Calculated properties

formula & space group & case & functional & remark & result \\
\hline
Ag₂Cu₂TiTe₄ & I-42m, no. 121 & +0.75% (001) biaxial strain & PET-MAD-S 1.6 (machine-learned potential) & without LO-TO splitting & highest-frequency Γ mode without LO–TO splitting 265 cm⁻¹ \\
ordered RbCl₀.₂I₀.₈ & Immm, no. 71 & - & r²SCAN & without LO-TO splitting & highest-frequency Γ mode without LO–TO splitting 115 cm⁻¹ \\
RbCuTe & P-6m2, no. 187 & constrained to the KCuTe lattice & CAM-B3LYP & - & calculated minimum direct energy gap 4.543 eV \\
ordered Al₂Se₁.₅S₁.₅ & Cm, no. 8 & [001] axis strained uniaxially by +1% & HSE06+D3(BJ) & - & mean atomic volume 20.4 Å^3/atom \\